DFT results

At the PBE+D3(BJ) level, a 2D form of SnCuO2 [#99] (number of layers: 4) shows a mean distance to the nearest neighbour of 2.022 Å, a height between the outermost atoms of 14.49 Å and a mean spacing of the layers of 4.317 Å.

At the MACE-MPA-0 (machine-learned potential) level, the neutral point defect Ni_Pd in Y2PdNiBi2 [#160] (relative to the pure elements, supercell of 24 atoms) shows a defect formation energy of 0.80 eV.

At the PBE0@PBE level, Ag2ZnSnO4 [#12] shows a calculated smallest direct gap of 2.610 eV.

According to DFT-PBEsol, the neutral point defect Mg_Cd in ordered Mg0.5Cd0.5S0.5Se0.5 [#25] (32-site supercell) has a mean outward shift of the defect site's first shell of neighbours of -0.062 Å and a largest shift of a host atom of 0.067 Å.

According to r²SCAN+D3(BJ), a 2D form of CdI2-type MgI2 (number of layers: 1) has an electron affinity of 2.46 eV.

At the r²SCAN+rVV10 level, a neutral Cd vacancy (next to 3 S and 1 Se) in Cd2SSe [P3m1] (36-atom cell, from the pure elements) (remark: doubtful: it includes the strain energy of another functional's geometry) shows a defect formation energy of 4.11 eV.

At the DFT-PBE level, ordered Ge0.5SiSn0.5C [#156] shows a density of states within about 0.4 eV of the Fermi level of 0.113 states/eV per atom.

At the DFT-PBE level, the (010) face of ordered Sn0.5Ge0.5O2 [#14] (9.4 Å thick layer) shows a surface energy of 0.88 J/m².

At the DFT-PBEsol level, Hf2N2O [#12] shows a calculated widest gap near the Fermi level of 1.906 eV and a calculated gap between filled and empty levels of 1.906 eV.

According to DFT (LDA), the (110) face of face-centered cubic Pd (8.2 Å thick layer) has a surface energy of 2.33 J/m². Measurements on Pd (fcc, Fm-3m) find a mean surface energy of 2.1 J/m².

According to DFT-PBEsol, a neutral In vacancy in AlIn3P4 [P-43m] (32-atom cell, from the pure elements) has a defect formation energy of 4.38 eV.

At the DFT-PBE level, the neutral point defect F_i in RbBiF6 [#148] (+2% biaxial (0001) strain, 24-atom supercell, elemental reference states) shows a defect formation energy of 0.83 eV.